Q: What does RPBE + transition-state theory with a kT/h prefactor give for a normal Si-Si bond close to the Si(001)/SiO₂ interface in model 3 (1.6 Å into the Si from interface 1, total charge 0, reaction: Si-Si + H2 → Si-H + H-Si) (remark: one path at one site in one model; the reactants have a lower arrangement; not checked against measurements)?
A: The order of magnitude, log10(k/s⁻¹), of the forward rate with zero-point vibrational energy correction at 125 °C is -5.0 and the order of magnitude, log10(k/s⁻¹), of the forward rate with zero-point vibrational energy correction at 400 °C is 2.5.

Q: What does HSE06 + transition-state theory with a kT/h prefactor give for a Si dangling bond back-bonded to two O atoms and one Si atom near the SiO₂/Si₀.₇₅Ge₀.₂₅(110) interface (Si₀.₇₅Ge₀.₂₅ strained to Si) (1.4 Å into the amorphous SiO2 from interface 1, total charge 0, reaction: Si-H + H′2 → Si-H′ + HH′) (remark: one path at one site in one model; this method missed its lab check)?
A: The order of magnitude, log10(k/s⁻¹), of the forward rate with zero-point vibrational energy correction at 125 °C is -11.5, the order of magnitude, log10(k/s⁻¹), of the forward rate with zero-point vibrational energy correction at 400 °C is -1.3, the log10 k_−1 (k_−1 in s⁻¹, reverse step, ZPE-corrected) at 125 °C is -17.7 and the log10 k_−1 (k_−1 in s⁻¹, reverse step, ZPE-corrected) at 400 °C is -5.0.

Q: What does r2SCAN + transition-state theory with a kT/h prefactor give for an O vacancy near the interface of amorphous SiO2 on amorphous InGaZnO4 (model 2) (2.3 Å into the amorphous InGaZnO4 from interface 1, total charge 0, reaction: the O vacancy + H2 → 2 H on its cations) (remark: one path at one site in one model; not checked against measurements)?
A: The order of magnitude, log10(k/s⁻¹), of the forward rate with zero-point vibrational energy correction at 125 °C is 3.0, the order of magnitude, log10(k/s⁻¹), of the forward rate with zero-point vibrational energy correction at 400 °C is 7.3, the log10 k_−1 (k_−1 in s⁻¹, reverse step, ZPE-corrected) at 125 °C is -7.0 and the log10 k_−1 (k_−1 in s⁻¹, reverse step, ZPE-corrected) at 400 °C is 1.3.

Q: What does LC-ωPBE + transition-state theory with a kT/h prefactor give for a dangling bond on a Si atom with two Si-Ge bonds and one Si-Si bond near the interface of a HfO₂/SiO₂ gate stack on Si₀.₇₅Ge₀.₂₅(001) pseudomorphically strained to Si (0.6 Å into the Si0.75Ge0.25 from interface 4, the lower (001) face of Si0.75Ge0.25 against SiO2, total charge 0, reaction: Si• + H2O → Si-OH + H) (remark: one path at one site in one model; the released atom ends up bonded, not free; may include a change elsewhere in the stack; not checked against measurements)?
A: The order of magnitude, log10(k/s⁻¹), of the forward rate with zero-point vibrational energy correction at 125 °C is -0.6, the order of magnitude, log10(k/s⁻¹), of the forward rate with zero-point vibrational energy correction at 400 °C is 5.1, the log10 k_−1 (k_−1 in s⁻¹, reverse step, ZPE-corrected) at 125 °C is -4.2 and the log10 k_−1 (k_−1 in s⁻¹, reverse step, ZPE-corrected) at 400 °C is 3.0.

Task: estimate the HISS + transition-state theory with a kT/h prefactor result for an unsaturated bond on a Si atom bonded to three other Si atoms, close to the interface of HfSiO₄ on Si(001) (0.5 Å into the Si from interface 2, the lower (001) face of Si against HfSiO4, total charge +1, reaction: Si-H + H on an anion → bare Si + H2) (remark: one path at one site in one model; the H2 is bound to the site; the reactants have a lower arrangement; the same calculation in HSE06 missed its lab check).
Answer: order of magnitude, log10(k/s⁻¹), of the forward rate with zero-point vibrational energy correction at 125 °C -1.9 and order of magnitude, log10(k/s⁻¹), of the forward rate with zero-point vibrational energy correction at 400 °C 4.4

Q: What does HISS + transition-state theory with a kT/h prefactor give for an O vacancy near the interface of SiO₂ on 4H-SiC, polar (0001)/(000-1) faces (0.9 Å into the amorphous SiO2 from interface 1, the Si face, (0001), of 4H-SiC against SiO2, total charge +1, reaction: Si-H-Si → Si-Si + H on a nearby anion) (remark: one path at one site in one model; not checked against measurements)?
A: The order of magnitude, log10(k/s⁻¹), of the forward rate with zero-point vibrational energy correction at 125 °C is -19.4 and the order of magnitude, log10(k/s⁻¹), of the forward rate with zero-point vibrational energy correction at 400 °C is -6.0.

Task: estimate the r2SCAN+rVV10 + transition-state theory with a kT/h prefactor result for vacant O site near the boundary between non-crystalline Al₂O₃ and non-crystalline InGa₃Zn₂O₈ (5.1 Å into the amorphous Al2O3 from interface 2, total charge 0, reaction: the O vacancy + H2 → 2 H on its cations) (remark: one path at one site in one model; the reactants have a lower arrangement; not checked against measurements).
Answer: order of magnitude, log10(k/s⁻¹), of the forward rate with zero-point vibrational energy correction at 125 °C 3.3 and order of magnitude, log10(k/s⁻¹), of the forward rate with zero-point vibrational energy correction at 400 °C 7.5

Q: What does HISS + transition-state theory with a kT/h prefactor give for an N DB with two Si back bonds near the Si₂N₂O/(001) Si interface (0.9 Å into the amorphous Si2N2O from interface 1, total charge 0, reaction: N• + H2 → N-H + H) (remark: one path at one site in one model; the dangling bond's spin starts on another atom; the released atom ends up bonded, not free; an end point may not be fully relaxed; more than one step, with one saddle converged; not checked against measurements)?
A: The order of magnitude, log10(k/s⁻¹), of the forward rate with zero-point vibrational energy correction at 125 °C is 0.2 and the order of magnitude, log10(k/s⁻¹), of the forward rate with zero-point vibrational energy correction at 400 °C is 5.6.

Task: estimate the HISS + transition-state theory with a kT/h prefactor result for an N dangling bond (backed by two Ga and one Al) near the interface of Si3N4 on the polar faces of Al0.25Ga0.75N (0.8 Å into the Al0.25Ga0.75N from interface 2, the N face, (000-1), of Al0.25Ga0.75N against Si3N4, total charge +1, reaction: N-H + H on an anion → bare N + H2) (remark: one path at one site in one model; an end point may not be fully relaxed; more than one step, with one saddle converged; the path dips below its start; a lower spin state wasn't relaxed; not checked against measurements).
Answer: order of magnitude, log10(k/s⁻¹), of the forward rate with zero-point vibrational energy correction at 125 °C -60.8 and order of magnitude, log10(k/s⁻¹), of the forward rate with zero-point vibrational energy correction at 400 °C -30.4